Calculated properties

transition-state theory on rev-vdW-DF2//r²SCAN+rVV10 (no better than guessing on published processes) predicts that the initial uptake of methoxo(methyl)bis(methylcyclopentadienyl)hafnium with no inhibitor on Cu(111) (clean) vs. a-SiO2 (4.1 OH nm⁻²) (at 10 Pa precursor) (remark: this method missed its lab check on sticking probabilities; first steps on ideal surfaces, not a film's selectivity; one patch of a glass that a learned potential made; the limits are for a further step that takes 1 s or no time; the reference surface relaxed to a lower form; the slab has a lower form; this approach missed its lab check on selectivity; uptake on Cu(111) may be too high) has a log10 uptake-rate ratio, Cu(111) over SiO2, at 150 °C (lower bound) of -11.7, a log10 uptake-rate ratio, Cu(111) over SiO2, at 250 °C (lower bound) of -10.0, a log10 uptake-rate ratio, Cu(111) over SiO2, at 350 °C (lower bound) of -8.3, an upper limit of log10(R_Cu(111)/R_SiO2) for uptake at 150 °C of -3.4, an upper limit of log10(R_Cu(111)/R_SiO2) for uptake at 250 °C of -3.3 and an upper limit of log10(R_Cu(111)/R_SiO2) for uptake at 350 °C of -2.7.